Simulation summary

NbWTe3Se, isolated sheet; PBEsol; mean nearest-neighbor separation 2.645 Å; thickness t measured between outermost atomic centres 3.870 Å; unit-cell edge length a 6.934 Å; b 11.96 Å; average distance from Se to its 3 nearest neighbors 2.570 Å; average distance from Te to its 3 nearest neighbors 2.751 Å
Ga3PAs2(010) (Imm2), 5.9 Å thick layer; r²SCAN; mean nearest-neighbor separation 2.392 Å; vertical distance between the film's topmost and bottommost nuclei 4.425 Å; minimum atomic pair distance r_min 2.368 Å
MnNbAs2 (P-3m1), (11-20) surface, 5.1 Å film; PBEsol; mean nearest-neighbor separation 2.441 Å; vertical distance between the film's topmost and bottommost nuclei 3.743 Å; minimum atomic pair distance r_min 2.306 Å
rock-salt ScN (Fm-3m), (001) surface, 11.3 Å film; PBE; mean nearest-neighbor separation 2.208 Å; vertical distance between the film's topmost and bottommost nuclei 8.935 Å; minimum atomic pair distance r_min 2.185 Å
antifluorite Mg2Ge(111) (Fm-3m), 18.4 Å thick layer; PBEsol; mean nearest-neighbor separation 2.735 Å; vertical distance between the film's topmost and bottommost nuclei 16.20 Å; minimum atomic pair distance r_min 2.684 Å
NiS(001) (Fm-3m), 9.3 Å thick layer; PBEsol; mean nearest-neighbor separation 2.240 Å; vertical distance between the film's topmost and bottommost nuclei 7.344 Å; minimum atomic pair distance r_min 2.212 Å
Al3PAs2(11-20) (P3m1), 4.0 Å thick layer; PBE; mean nearest-neighbor separation 2.364 Å; vertical distance between the film's topmost and bottommost nuclei 2.550 Å; minimum atomic pair distance r_min 2.303 Å
Hf2ZrCN2(001) (I4/mmm), 13.9 Å thick layer; PBE; mean nearest-neighbor separation 2.252 Å; vertical distance between the film's topmost and bottommost nuclei 11.66 Å; minimum atomic pair distance r_min 2.173 Å
MgZn4SSe4(11-20) (R3m), 4.0 Å thick layer; PBE; mean nearest-neighbor separation 2.375 Å; vertical distance between the film's topmost and bottommost nuclei 2.787 Å; minimum atomic pair distance r_min 2.259 Å
Sn2SeTe (R-3m), (11-20) surface, 8.8 Å film; PBE; mean nearest-neighbor separation 2.854 Å; vertical distance between the film's topmost and bottommost nuclei 6.856 Å; minimum atomic pair distance r_min 2.800 Å
HfZr2N3(10-10) (P-3m1), 5.5 Å thick layer; PBEsol; mean nearest-neighbor separation 2.074 Å; vertical distance between the film's topmost and bottommost nuclei 4.230 Å; minimum atomic pair distance r_min 2.023 Å
Cs2SnI6 double perovskite(111), 13.9 Å thick layer; PBE; mean nearest-neighbor separation 3.177 Å; vertical distance between the film's topmost and bottommost nuclei 10.31 Å; minimum atomic pair distance r_min 2.899 Å